compound, symmetry, functional, result
PTe₅Ti₄, "C2/m, no. 12", r2SCAN, DOS(E_F) (with SOC) 0.44 per eV per atom
Rb₂SeTe₃Y₂, "P3m1, no. 156", r2SCAN shifted to the HSE06 gap+SOC, ordinary index n_o at 589 nm (E ⊥ c) 2.78; refractive index n in the crystallographic c direction at λ = 589 nm 2.54
MnSc₃Se₆, "R3̄, no. 148", r2SCAN, electric field gradient (EFG) V_zz at scandium nuclei 1.98 ×10²¹ V/m²; Sc-site field-gradient asymmetry parameter 0.71; magnitude of the Sc quadrupole coupling constant 10.5 MHz; highest ν_NQR(Sc) 2.13 MHz
CaFeNiP2, I-4m2, r2SCAN, cell volume per atom 14.8 Å^3/atom